rutile TiO2 in P42/mnm, Mg on Ti's site next to Mg on Ti's site, charge -1, spin 1/2, about C1 symmetry, nucleus: Ti with 6 O at 1.73 to 2.14 Å, 3.98 Å from the atom with the most spin | HSE06 (remark: this charge is never the stable one) | isotropic part of the ⁴⁷Ti hyperfine tensor: -0.85 MHz | A_dip(⁴⁷Ti) (A∥ = A_iso + 2A_dip): -0.24 MHz | ⁴⁷Ti QCC: -31.2 MHz | asymmetry parameter η: 0.72 | local spin population from Voronoi analysis: 0.000 electrons | integrated p spin density inside the atomic PAW sphere: 0.001 electrons
HfO2 in Pca21, C on O's site next to Ti on Hf's site, charge +1, spin 1/2, on the O site with 3 Hf at a mean 2.10 Å, about C1 symmetry, nucleus: Ti with 6 O at 1.92 to 2.20 Å and 1 C at 1.94 Å, part of the defect, 1.94 Å from the atom with the most spin | HSE06 (remark: transition-metal guests' couplings missed their lab check; this charge is never the stable one; much of the isotropic part may be the PAW potential's error; the electron may be partly the host's own; the orbital term is left out, and may be large) | isotropic part of the ⁴⁷Ti hyperfine tensor: 5.08 MHz
antiferrodistortive SrTiO3, palladium-for-titanium substitution, charge -2, spin 1, about Ci symmetry, nucleus: Ti with 6 O at 1.80 to 2.02 Å, 3.89 Å from the atom with the most spin, mean of 2 alike | r2SCAN on HSE06 geometries (remark: hardly checked against measurements for such a metal; much of the isotropic part may be the PAW potential's error; some of the distortion may be the host's own; the orbital term is left out, and may be large; in a test radical the isotropic part was over 25% off the all-electron value) | isotropic part of the ⁴⁷Ti hyperfine tensor: -4.15 MHz
2H-AlN, hydrogen–titanium complex (H(i)–Ti(Al)), charge -2, spin 1, about Cs symmetry, nucleus: Ti with 1 H at 1.76 Å and 4 N at 2.11 to 2.19 Å, part of the defect and with the most spin | PBEsol on HSE06 geometries (remark: transition-metal guests' couplings missed their lab check; much of the isotropic part may be the PAW potential's error; the orbital term is left out, and may be large) | isotropic part of the ⁴⁷Ti hyperfine tensor: 21.7 MHz